Computed values

[r²SCAN+rVV10//rev-vdW-DF2] NH2NH adsorbed on Ir(111) precovered with 11.6 F per nm², 1.03 nm² cell (remark: the same calculation in rev-vdW-DF2 missed its lab check on clean surfaces): formation energy relative to NH₃(g) and H₂(g) = -1.41 eV, weakening of adsorption relative to the clean surface (positive if weaker) = -1.68 eV
[LAK on r²SCAN geometries] InGaZnO₄ with an amorphous structure, O atom (bonded to 2 In, 1 Ga and 1 Zn; 3.02 Å from the defect) at an O vacancy holding one H (charge -1; as H on metal; the missing O was bonded to 1 Ga and 3 Zn; nearest metals Zn at 1.8 Å, Zn at 1.9 Å, Zn at 2.0 Å, Ga at 3.0 Å and In at 3.3 Å) (remark: such values missed their lab check; a learned potential made the glass; it may ionize in a larger cell; metals trap two of the electrons, and in HSE06 such forms are almost never as stable as charge +1): nuclear quadrupole coupling constant C_Q of ¹⁷O = -1.62 MHz
[r²SCAN+rVV10] Mo(CO)6 adsorbed on hydroxylated monoclinic HfO2(-111), with 2.3 terminal OH, 2.3 bridging OH and 2.3 H2O per nm², coverage 0.76 per nm², intact: closest bonding distance of adsorbate O to surface Hf = 2.58 angstrom, shortest O-H···O hydrogen bond length, from surface H to acceptor O = 2.24 angstrom, maximum change in Mo–C bond length upon adsorption = -0.025 angstrom
[LAK on r²SCAN geometries] amorphous Ga-Zn-O with Ga:Zn = 1:2, O atom (bonded to 4 Zn; 3.19 Å from the defect) at an O vacancy (charge 0; the missing O was bonded to 4 Zn; nearest metals Zn at 1.5 Å, Zn at 1.5 Å, Zn at 1.8 Å, Ga at 2.9 Å and Zn at 3.0 Å) (remark: such values missed their lab check; a learned potential made the glass): nuclear quadrupole coupling constant C_Q of ¹⁷O = -1.80 MHz
[scalar-relativistic r²SCAN] pair of neutral Mo and Bi atoms in vacuum, lowest electronic state found, relative to the separated-atom limit (remark: not checked against measurements): potential energy of interaction with the atoms 0.4 Å apart = 7929.1 eV, potential energy of interaction with the atoms 0.45 Å apart = 5546.6 eV, potential energy of interaction with the atoms 0.5 Å apart = 3989.6 eV, potential energy of interaction with the atoms 0.6 Å apart = 2217.6 eV, potential energy of interaction with the atoms 0.7 Å apart = 1295.7 eV, potential energy of interaction with the atoms 0.8 Å apart = 772.4 eV
[DFT-r2SCAN] Heusler Cu₂HfAl in Fm3̄m (remark: not checked against measurements): ρ₀λ figure of merit in the constant-mean-free-path approximation = 11.8 ×10⁻¹⁶ Ω m²
[DFT-PBEsol] Cu4 cluster on Ti(0001), non-reacted adsorption configuration (remark: the same calculation in r2SCAN+rVV10 missed its lab check; the program warned about an electronic state; the slab's magnetism may be an artefact): energy of the heaped or upright form less the flat-lying form = 1.42 eV
[r²SCAN+rVV10] Sc-substituted polar orthorhombic HfO₂ with Sc on 6.25% of cation sites, having compensating vacancies on 1.56% and uncompensated vacancies on 1.56% of its O sites, zero external stress, one special quasi-random Hf₃₀Sc₂O₆₂ cell, domain-wall-free switching with interchange of the spacer and polar layers (remark: another path to the same state is lower): volume per cation site at the transition state = 34.97 Å3, calculated bandgap (at the transition state) = 1.64 eV